{"compound": "dissociative attachment of a free electron to HfF4(C2H4) (gas phase, products HfF3(C2H4)⁻ and F)", "method": "r²SCAN-D4//ωB97X-D3(BJ)", "remark": "not checked against measurements", "thermochemical threshold energy at 0 K [eV]": 4.27}
{"compound": "gas-phase ion-pair formation e⁻ + Ti(NHMe)(OMe)3 → Ti(NHMe)(OMe)2⁺ + OCH3⁻ + e⁻", "method": "r²SCAN-D4//ωB97X-D3(BJ)", "remark": "not checked against measurements", "thermochemical threshold energy at 0 K [eV]": 8.82}
{"compound": "gas-phase electron-impact dissociative ionization e + WOF → WF⁺ + O + 2e", "method": "B2GP-PLYP-D3(BJ)//ωB97X-D3(BJ)", "remark": "not checked against measurements", "thermochemical threshold energy at 0 K [eV]": 15.89}
{"compound": "formation of the CO⁺/W(CO)4(N2)⁻ ion pair in electron collisions with free W(CO)5(N2) molecules", "method": "PBE0-D3(BJ)//ωB97X-D3(BJ)", "remark": "not checked against measurements", "thermochemical threshold energy at 0 K [eV]": 13.86}